rev-vdW-DF2 run on PbTiCSn (P3m1) finished: energy of formation = 0.36 eV per atom